Simulation summary

diamond cubic Si [Fd-3m], indium at a substitutional site complexed with gallium at a substitutional site (In_Si–Ga_Si), charge -1, spin 1/2, about C3v symmetry, nucleus: Si with 3 Si at 2.34 to 2.35 Å and 1 Ga at 2.37 Å, 2.37 Å from the atom with the most spin, mean of 3 alike / DD-PBE0 on HSE06 geometries / Voronoi spin population of the atom 0.028 electrons
monoclinic HfO2, oxygen self-interstitial (O_i), charge +1, spin 1/2, about C1 symmetry, nucleus: Hf with 8 O at 2.08 to 2.28 Å, 2.17 Å from the atom with the most spin / DD-PBE0 on HSE06 geometries / Voronoi spin population of the atom -0.012 electrons
4H-SiC [P63mc], carbon self-interstitial (C_i), 4H polytype, charge +1, spin 1/2, about C1 symmetry, nucleus: Si with 4 C at 1.83 to 1.87 Å, 1.83 Å from the atom with the most spin / r²SCAN on HSE06 geometries / Voronoi spin population of the atom 0.013 electrons